- PdSi [Pnma, No. 62], slip on (010) with slip vector [001], 1.72 Å gap between the atomic planes sheared past each other, unit cell with b < a < c: LDA on r²SCAN geometries (remark: not checked against measurements) γ_usf with in-plane atomic positions held fixed and relaxation along the plane normal 1406 mJ/m²
- AlH(CH3)/RhAl(110) with mixed Al/Rh termination: rev-vdW-DF2 (remark: this method missed its lab check; a bond is so stretched that an adsorbate may be little more than its pieces) E_form (ref. Al(s), CH4(g)) -1.36 eV
- the aqueous reaction H2O2 + GeH(GeH3)2(SiH3) → H2O + Ge(OH)(GeH3)2(SiH3), undissociated molecules at 1 mol/L in pure water, no explicit solvent: r²SCAN-D4/SMD//B3LYP-D4 (remark: checked against only a few measurements) Gibbs free energy of reaction at 25 °C -343.0 kJ/mol
- the gas-phase ligand exchange WBr5 + Si2H6 → WHBr4 + SiH3SiH2Br: transition-state theory with Eckart tunneling on PBE0-D3(BJ)//ωB97X-D3(BJ) (remark: not checked against measurements; strong spin-orbit coupling is left out) log10 of the high-pressure-limit rate constant (cm³ molecule⁻¹ s⁻¹) at 100 °C -20.6, log10 of the high-pressure-limit rate constant (cm³ molecule⁻¹ s⁻¹) at 200 °C -19.4, log10 of the high-pressure-limit rate constant (cm³ molecule⁻¹ s⁻¹) at 300 °C -18.7, log10 of the high-pressure-limit rate constant (cm³ molecule⁻¹ s⁻¹) at 400 °C -18.1